First-principles data

[HSE06 (partly with r2SCAN force constants) + T-matrix and Boltzmann transport] zinc-blende GaAs (space group F-43m), Al on Ga's site, neutral (remark: the same calculation in r2SCAN missed its lab check): lattice thermal conductivity at 300 K (1e17 defects/cm³) = 46.2 W/(m K), lattice thermal conductivity at 300 K (1e18 defects/cm³) = 46.1 W/(m K), lattice thermal conductivity at 300 K (1e19 defects/cm³) = 45.3 W/(m K), lattice thermal conductivity at 300 K (1e20 defects/cm³) = 39.9 W/(m K), lattice thermal conductivity at 300 K (1e21 defects/cm³) = 24.5 W/(m K)
[r2SCAN + T-matrix and Boltzmann transport] zinc-blende GaSb, substitutional tellurium impurity at the antimony site (Te_Sb), defects of charge +1 at 1 × 10²⁰ cm⁻³, no scattering by free electrons or holes (remark: this method missed its lab check on dopants that give free carriers; the defect's scattering is probably a little low): lattice thermal conductivity at 300 K (with only the defect's force-constant change) = 32.5 W/(m K)
[PBEsol (partly with r2SCAN force constants) + T-matrix and Boltzmann transport] zinc-blende CSi, substitutional yttrium impurity at the carbon site (Y_C), off-centre Y configuration, q = +3, n_def = 1 × 10^20 cm^-3, phonon–electron scattering omitted (remark: the same calculation in r2SCAN missed its lab check on dopants that give free carriers; the defect's scattering is probably a little low; may not be converged in the phonon mesh; from a small supercell, whose images affect the defect strongly): lattice thermal conductivity at 300 K (with only the defect's force-constant change) = 172 W/(m K)
[PBEsol (partly with r2SCAN force constants) + T-matrix and Boltzmann transport] wurtzite GaN (space group P6₃mc), interstitial magnesium (Mgᵢ), defect charge +2, conc. 1E20 cm-3, w/o free-carrier scattering, directional avg. (remark: the same calculation in r2SCAN missed its lab check on dopants that give free carriers; the defect's scattering is probably a little low): lattice thermal conductivity at 300 K (free paths limited by boundaries to 20 nm) = 13.7 W/(m K), lattice thermal conductivity at 300 K (free paths limited by boundaries to 100 nm) = 27.6 W/(m K), lattice thermal conductivity at 300 K (free paths limited by boundaries to 1000 nm) = 57.3 W/(m K)
[PBEsol (partly with r2SCAN force constants) + T-matrix and Boltzmann transport] bixbyite In2O3 (space group Ia-3), interstitial B, charge +3, no free-carrier scattering, 1e20 defects/cm³ (remark: the same calculation in r2SCAN missed its lab check on dopants that give free carriers; the defect's scattering is probably a little low): lattice thermal conductivity at 300 K (with only the defect's force-constant change, as if it had no mass) = 9.23 W/(m K)
[PBEsol (partly with r2SCAN force constants) + T-matrix and Boltzmann transport] cubic BN, substitutional yttrium impurity at the boron site (Y_B), neutral charge state (remark: the same calculation in r2SCAN missed its lab check; from a small supercell, whose images affect the defect strongly): lattice thermal conductivity at 300 K (1e17 defects/cm³) = 862 W/(m K), lattice thermal conductivity at 300 K (1e18 defects/cm³) = 823 W/(m K), lattice thermal conductivity at 300 K (1e19 defects/cm³) = 651 W/(m K), lattice thermal conductivity at 300 K (1e20 defects/cm³) = 278 W/(m K), lattice thermal conductivity at 300 K (1e21 defects/cm³) = 65.8 W/(m K)
[HSE06 (partly with r2SCAN force constants) + T-matrix and Boltzmann transport] cubic diamond (C), substitutional boron impurity (B_C), defects of charge -1 at 1 × 10²⁰ cm⁻³, no scattering by free electrons or holes (remark: the same calculation in r2SCAN missed its lab check on dopants that give free carriers): lattice thermal conductivity at 300 K (with only the defect's mass change) = 2580 W/(m K), lattice thermal conductivity at 300 K (with only the defect's force-constant change) = 2250 W/(m K)
[HSE06 (partly with r2SCAN force constants) + T-matrix and Boltzmann transport] α-Al₂O₃, substitutional cobalt impurity at the aluminum site (Co_Al), orientation-averaged, defect charge -1, spin moment 3 μB, concentration 1·10²⁰ cm⁻³, neglecting scattering by free electrons and holes (remark: the same calculation in r2SCAN missed its lab check on dopants that give free carriers; the defect's scattering is probably a little low; leaves out scattering by the defect's spin or reorientation): lattice thermal conductivity at 300 K (free paths limited by boundaries to 20 nm) = 11.3 W/(m K), lattice thermal conductivity at 300 K (free paths limited by boundaries to 100 nm) = 18.0 W/(m K), lattice thermal conductivity at 300 K (free paths limited by boundaries to 1000 nm) = 26.3 W/(m K)
[PBEsol (partly with r2SCAN force constants) + T-matrix and Boltzmann transport] zinc-blende InP, substitutional gadolinium impurity at the indium site (Gd_In), neutral charge state (remark: the same calculation in r2SCAN missed its lab check): lattice thermal conductivity at 300 K (1e17 defects/cm³) = 50.6 W/(m K), lattice thermal conductivity at 300 K (1e18 defects/cm³) = 47.1 W/(m K), lattice thermal conductivity at 300 K (1e19 defects/cm³) = 34.4 W/(m K), lattice thermal conductivity at 300 K (1e20 defects/cm³) = 19.2 W/(m K), lattice thermal conductivity at 300 K (1e21 defects/cm³) = 8.60 W/(m K)
[r2SCAN + T-matrix and Boltzmann transport] monoclinic HfO₂, substitutional fluorine impurity at the oxygen site (F_O), orientation average for 1×10²⁰ defects per cm³ of charge +1 on 3-coordinated O sites, excluding phonon scattering by free carriers (remark: this method missed its lab check on dopants that give free carriers; the defect's scattering is probably a little low; the host's anharmonic force constants fit less well than usual): lattice thermal conductivity at 300 K (with only the defect's force-constant change) = 12.6 W/(m K)
[r2SCAN + T-matrix and Boltzmann transport] c-Si, substitutional erbium impurity (Er_Si), off-centre Er configuration, q = +1, n_def = 1 × 10^20 cm^-3, phonon–electron scattering omitted (remark: this method missed its lab check on dopants that give free carriers; rough, as its electronic state depends on the k-points; sensitive to a small gap between the defect's levels): lattice thermal conductivity at 300 K (free paths limited by boundaries to 20 nm) = 11.5 W/(m K), lattice thermal conductivity at 300 K (free paths limited by boundaries to 100 nm) = 19.3 W/(m K), lattice thermal conductivity at 300 K (free paths limited by boundaries to 1000 nm) = 25.8 W/(m K)
[r2SCAN + T-matrix and Boltzmann transport] zinc-blende GeSi (space group F-43m), interstitial N, ordered model, charge -1, no free-carrier scattering (remark: this method missed its lab check on dopants that give free carriers; the real, disordered material conducts heat much less well): lattice thermal conductivity at 300 K (1e17 defects/cm³) = 127 W/(m K), lattice thermal conductivity at 300 K (1e18 defects/cm³) = 124 W/(m K), lattice thermal conductivity at 300 K (1e19 defects/cm³) = 102 W/(m K), lattice thermal conductivity at 300 K (1e20 defects/cm³) = 51.7 W/(m K), lattice thermal conductivity at 300 K (1e21 defects/cm³) = 18.9 W/(m K)
[r2SCAN + T-matrix and Boltzmann transport] beta-Ga₂O₃, substitutional gold impurity at the gallium site (Au_Ga), 1×10²⁰ defects per cm³ on octahedral gallium sites, each of charge +2, ignoring scattering by free electrons and holes, mean over crystal directions (remark: this method missed its lab check on dopants that give free carriers; the defect's scattering is probably a little low): lattice thermal conductivity at 300 K (free paths limited by boundaries to 20 nm) = 5.41 W/(m K), lattice thermal conductivity at 300 K (free paths limited by boundaries to 100 nm) = 8.52 W/(m K), lattice thermal conductivity at 300 K (free paths limited by boundaries to 1000 nm) = 12.8 W/(m K)
[HSE06 (partly with r2SCAN force constants) + T-matrix and Boltzmann transport] wurtzite OZn (space group P6₃mc), substitutional arsenic impurity at the zinc site (As_Zn), defects of charge +1 at 1 × 10²⁰ cm⁻³, no scattering by free electrons or holes (remark: the same calculation in r2SCAN missed its lab check on dopants that give free carriers; the defect's scattering is probably a little low): lattice thermal conductivity at 300 K (perpendicular to c) = 25.4 W/(m K), lattice thermal conductivity at 300 K (along c) = 26.8 W/(m K)
[HSE06 (partly with r2SCAN force constants) + Boltzmann transport (3- and 4-phonon and isotope scattering)] ZnInGaO4 (space group R3m), ordered model (remark: not checked against measurements; the real, disordered material conducts heat much less well): lattice thermal conductivity at 300 K (perpendicular to c) = 28.3 W/(m K), lattice thermal conductivity at 300 K (along c) = 19.6 W/(m K)
[r2SCAN + T-matrix and Boltzmann transport] diamond-cubic Ge, interstitial gold (Auᵢ), defect charge +1, carrier-phonon scattering not included (remark: this method missed its lab check on dopants that give free carriers; rough, as an atom is too loosely held to be harmonic): lattice thermal conductivity at 300 K (1e17 defects/cm³) = 60.1 W/(m K), lattice thermal conductivity at 300 K (1e18 defects/cm³) = 57.7 W/(m K), lattice thermal conductivity at 300 K (1e19 defects/cm³) = 46.7 W/(m K), lattice thermal conductivity at 300 K (1e20 defects/cm³) = 25.2 W/(m K)
[HSE06 (partly with r2SCAN force constants) + T-matrix and Boltzmann transport] beta-N₄Si₃, substitutional phosphorus impurity at the nitrogen site (P_N), 6h N site, charge +1, 1 unpaired electron, no free-carrier scattering, averaged over directions (remark: the same calculation in r2SCAN missed its lab check on dopants that give free carriers; the defect's scattering is probably a little low; leaves out scattering by the defect's spin or reorientation; rough, as it's largely extrapolated to long waves; this method makes the pure crystal's conductivity far too high): lattice thermal conductivity at 300 K (1e21 defects/cm³) = 25.8 W/(m K)
[PBEsol (partly with r2SCAN force constants) + T-matrix and Boltzmann transport] MgO (space group Fm-3m), Cu on Mg's site, charge -1, no free-carrier scattering, 1e20 defects/cm³ (remark: the same calculation in r2SCAN missed its lab check on dopants that give free carriers; the defect's scattering is probably a little low): lattice thermal conductivity at 300 K (with only the defect's force-constant change) = 44.7 W/(m K)
[HSE06 (partly with r2SCAN force constants) + T-matrix and Boltzmann transport] w-AlN, interstitial oxygen (Oᵢ), orientation-averaged, net charge +1 e, 1 unpaired e⁻, free-carrier scattering not included (remark: the same calculation in r2SCAN missed its lab check on dopants that give free carriers; the defect's scattering is probably a little low; leaves out scattering by the defect's spin or reorientation): lattice thermal conductivity at 300 K (1e17 defects/cm³) = 340 W/(m K), lattice thermal conductivity at 300 K (1e18 defects/cm³) = 335 W/(m K), lattice thermal conductivity at 300 K (1e19 defects/cm³) = 298 W/(m K), lattice thermal conductivity at 300 K (1e20 defects/cm³) = 186 W/(m K), lattice thermal conductivity at 300 K (1e21 defects/cm³) = 77.6 W/(m K)
[r2SCAN + T-matrix and Boltzmann transport] zinc-blende AsIn (space group F4̄3m), substitutional phosphorus impurity at the indium site (P_In), defects of charge +2 at 1 × 10²⁰ cm⁻³, no scattering by free electrons or holes (remark: this method missed its lab check on dopants that give free carriers; the defect's scattering is probably a little low; the host's gap nearly or wholly closes in this functional): lattice thermal conductivity at 300 K (free paths limited by boundaries to 20 nm) = 2.65 W/(m K), lattice thermal conductivity at 300 K (free paths limited by boundaries to 100 nm) = 5.30 W/(m K), lattice thermal conductivity at 300 K (free paths limited by boundaries to 1000 nm) = 10.5 W/(m K)
[HSE06 (partly with r2SCAN force constants) + T-matrix and Boltzmann transport] c-AsB, substitutional antimony impurity at the boron site (Sb_B), defects of charge +2 at 1 × 10²⁰ cm⁻³, no scattering by free electrons or holes (remark: the same calculation in r2SCAN missed its lab check on dopants that give free carriers; from a small supercell, whose images affect the defect strongly): lattice thermal conductivity at 300 K (with only the defect's mass change) = 153 W/(m K), lattice thermal conductivity at 300 K (with only the defect's force-constant change) = 212 W/(m K)
[PBEsol (partly with r2SCAN force constants) + T-matrix and Boltzmann transport] zinc-blende GaP (space group F4̄3m), substitutional boron impurity at the gallium site (B_Ga), neutral charge state (remark: the same calculation in r2SCAN missed its lab check): lattice thermal conductivity at 300 K (1e17 defects/cm³) = 96.8 W/(m K), lattice thermal conductivity at 300 K (1e18 defects/cm³) = 95.9 W/(m K), lattice thermal conductivity at 300 K (1e19 defects/cm³) = 87.7 W/(m K), lattice thermal conductivity at 300 K (1e20 defects/cm³) = 54.2 W/(m K), lattice thermal conductivity at 300 K (1e21 defects/cm³) = 21.1 W/(m K)
[PBEsol (partly with r2SCAN force constants) + T-matrix and Boltzmann transport] zinc-blende AlAs, substitutional sulfur impurity at the arsenic site (S_As), defect charge +1, carrier-phonon scattering not included (remark: the same calculation in r2SCAN missed its lab check on dopants that give free carriers; the defect's scattering is probably a little low): lattice thermal conductivity at 300 K (1e17 defects/cm³) = 70.5 W/(m K), lattice thermal conductivity at 300 K (1e18 defects/cm³) = 70.1 W/(m K), lattice thermal conductivity at 300 K (1e19 defects/cm³) = 66.3 W/(m K), lattice thermal conductivity at 300 K (1e20 defects/cm³) = 49.1 W/(m K), lattice thermal conductivity at 300 K (1e21 defects/cm³) = 23.2 W/(m K)
[r2SCAN + T-matrix and Boltzmann transport] rutile SnO2 (space group P42/mnm), P on Sn's site, charge +1, no free-carrier scattering, 1e20 defects/cm³, averaged over directions (remark: this method missed its lab check on dopants that give free carriers; the defect's scattering is probably a little low): lattice thermal conductivity at 300 K (free paths limited by boundaries to 20 nm) = 9.93 W/(m K), lattice thermal conductivity at 300 K (free paths limited by boundaries to 100 nm) = 17.9 W/(m K), lattice thermal conductivity at 300 K (free paths limited by boundaries to 1000 nm) = 28.0 W/(m K)